When a (0001)-oriented surface of Ba₂ClCuO₂ [#166] is calculated with r2SCAN+rVV10, the surface energy is 0.6 J/m². We ran r2SCAN+rVV10 on a (331)-oriented surface of InLi₂Rh [#216] and found that its surface energy is 1.2 J/m². We ran r2SCAN+rVV10 on a (10-11)-oriented surface of hexagonal B₂Nb and found that its surface energy is 2.1 J/m². We ran r2SCAN+rVV10 on the (10-17) surface of Sr2CuO2Cl [R-3m] and found that its surface energy is 0.7 J/m². We ran r2SCAN on a (110)-oriented surface of Ga₂LaMg₂ [#123] and found that its surface energy is 1.0 J/m². We ran r2SCAN on the (211) surface of NbSi31 [I-43m] and found that its surface energy is 1.4 J/m². We ran r2SCAN on a (100)-oriented surface of CsCl-type OsZr and found that its surface energy is 2.7 J/m². When the (311) surface of ZrCu2Zn [Fm-3m] is calculated with r2SCAN+rVV10, the surface energy is 2.1 J/m². When a (110)-oriented surface of SbSeY₂ [#123] is calculated with r2SCAN+rVV10, the surface energy is 0.7 J/m². When the (001) surface of Ta2OsB2 [P4/mnc] is calculated with r2SCAN+rVV10, the surface energy is 4.2 J/m². We ran r2SCAN on a (110)-oriented surface of PoS₁₅Zn₁₆ [#217] (another cut) and found that its surface energy is 0.9 J/m². When a (100)-oriented surface of GeSi₃₁ [#217] (another cut) is calculated with r2SCAN (remark: may be polar), the surface energy is 1.6 J/m². We ran r2SCAN+rVV10 on a (114)-oriented surface of LiSn₃ [#139] and found that its surface energy is 0.5 J/m². When a (100)-oriented surface of CeMg₂Si₂ [#123] is calculated with r2SCAN, the surface energy is 1.4 J/m². When a (001)-oriented surface of CaCo₂Si₂ [#139] (no spin) is calculated with r2SCAN+rVV10, the surface energy is 1.6 J/m². We ran r2SCAN+rVV10 on a (01-12)-oriented surface of GaGeHSr [#156] (remark: may be polar) and found that its surface energy is 1.0 J/m². We ran r2SCAN on a (001)-oriented surface of AuSc₂ [#62] and found that its surface energy is 1.5 J/m². When the (111) surface of LiNi2Si [Fm-3m] (no spin) is calculated with r2SCAN, the surface energy is 1.5 J/m². When the (112) surface of D022 TaNi3 [I4/mmm] (no spin) is calculated with r2SCAN+rVV10, the surface energy is 2.9 J/m². When a (001)-oriented surface of Ca₂Ir₂Mg [#71] is calculated with r2SCAN, the surface energy is 0.9 J/m². We ran r2SCAN on a (211)-oriented surface of Si and found that its surface energy is 1.7 J/m². Experimentally, Si (Fd-3m) has a surface energy of 1.23 J/m² ({111} implied). We ran r2SCAN+rVV10 on a (211)-oriented surface of Cu₂HfZn [#225] and found that its surface energy is 2.2 J/m². We ran r2SCAN+rVV10 on a (001)-oriented surface of D022-Al₃Sc [#139] and found that its surface energy is 1.5 J/m². We ran r2SCAN+rVV10 on a (331)-oriented surface of AlAu₂Hf [#225] (remark: perhaps lowered by a distortion) and found that its surface energy is 1.6 J/m².